HSE06 hybrid DFT predicts that trigonal F6 Mo1 Pb1 (space group P312, trigonal) (+1.5% uniaxial deformation along [0001]) has a mean atomic volume of 17.6 Å^3/atom.

SevenNet-l3i5 (machine-learned potential) predicts that AuRhO2 (space group R-3m) (+3.6% shear strain between [1-100] and [0001]) has a strain energy of 1.682 meV/atom and a shear stress τ of 1.135 GPa.

PBEsol+SOC gives Ti4WCu3 (space group P4/mmm) (-4.5% biaxial strain in the (100) plane) a net magnetization of 0.19 μB/atom.

HSE06+BSE gives monoclinic Al1 F1 Se1 (space group C2/m, monoclinic) a lowest direct exciton binding energy of 0.796 eV and a refractive index n at 589 nm with electron-hole interaction of 2.172.